Calculations on SiH(NMe2)3 adsorbed on bare θ-TaN(0001), ending in Ta (undissociated, 1.12 molecules/nm²) with rev-vdW-DF2 (remark: the surface is metastable, as it has a lower form; at best metastable, as a reacted form is lower in r2SCAN+rVV10) yield a shortest N-Ta bond length between adsorbate and surface of 2.29 angstrom.

With r2SCAN+rVV10, we obtain for N-(trimethylsilyl)dimethylamine on clean Ta(110) (undissociated, 0.81 molecules/nm²) a shortest N-Ta bond length between adsorbate and surface of 2.40 angstrom, a maximum change in Si–N bond length upon adsorption of 0.094 angstrom, a maximum change in C–N bond length upon adsorption of 0.042 angstrom and a maximum change in C–H bond length upon adsorption of 0.016 angstrom.